First-principles data

Formula & Symmetry & Case & Method & Remark & Effective mass of electrons [mₑ] \\
\hline
vacancy-ordered double perovskite Rb2SnCl6 & Fm-3m & +3% uniaxial strain along [110] & AM05 & - & 0.58 \\
TlO4Cl & F-43m & +2.25% biaxial strain in the (110) plane, other dimensions held & PBE & - & 0.80 \\
GaAl5N3P3 & Cm & -1% biaxial strain in the (001) plane & PBEsol & - & 0.27 \\
Na2TaNbO6 & Fm-3m & - & r2SCAN & doubtful & 0.43 \\
rhombohedral KLiNb2O6 & R3 & - & LDA & - & 1.35 \\
monoclinic AlCu2InO4 & C2/m & +1% isotropic strain within the (001) plane & r2SCAN & - & 0.53 \\
orthorhombic O6Si2Sn & C222 & constrained to the GeSi2O6 lattice & PBEsol & - & 0.62 \\
Ge4SSe3 & Cc & - & LDA & - & 0.25 \\
trigonal Ge2SbScSe5 & P3m1 & -1.5% isotropic strain within the (0001) plane & rev-vdW-DF2 & - & 0.57 \\
orthorhombic Ge3NaP3 & Pmc21 & -3% isotropic strain within the (001) plane & PBE+D3 & - & 0.37 \\
trigonal LaO3Sc & P3m1 & - & r2SCAN & - & 1.01 \\
InAl4P5 & R3m & +1% uniaxial strain along [0001] & PBE & - & 0.34 \\
monoclinic Al4InN6Sc & Cm & +1.5% isotropic strain within the (001) plane & PBE & - & 0.30 \\
rhombohedral AgO3Ta & R-3c & - & r2SCAN & - & 0.47 \\
trigonal GeO4Si & P-3m1 & under 4 GPa & PBE & - & 0.50 \\
ilmenite BiNaO3 & - & - & PBEsol & - & 0.35 \\
TlPbI3 & Cmcm & +4.5% shear strain between [001] and [100] & r2SCAN & - & 0.37 \\
Ag2TeO3 & C2/m & -3% uniaxial strain along [100] & PBEsol & - & 1.11 \\
2H-CuO2Sc & - & -1% isotropic strain within the (0001) plane & PBEsol & - & 1.03 \\
Lu4Ti3O12 & R-3 & at 4 GPa & PBEsol & - & 1.31 \\
CdHgV2O7 & C2 & - & PBEsol & - & 1.29 \\
rhombohedral CdGeMgO6Sn & R3 & +2% strain along the [1-100] axis, no transverse cell relaxation & RPBE & - & 0.23 \\
rhombohedral AlAs4B4N & R3m & - & GFN1-xTB (tight binding) & - & 0.36 \\
rock-salt CaS & Fm-3m & - & PBEsol & - & 0.42 \\